K$_2$AlRhSeS$_3$ (space group Cm), 1:1 superlattice
functional: HSE06 hybrid DFT
theoretical electronic band gap: 2.36 eV

WPt2 (space group Immm)
functional: WC
remark: doubtful: it includes the strain energy of another functional's geometry
ΔE$_f$: -0.36 eV per atom

PdCuTe$_2$Se$_2$ (space group P2/m), 3:3 superlattice
functional: r2SCAN meta-GGA
DOS within ~0.4 eV of E$_F$: 0.532 states/eV per atom

HfLi$_2$Ag$_2$Hg (space group Cm)
functional: HSE06 hybrid DFT
ΔE$_f$: -0.01 eV per atom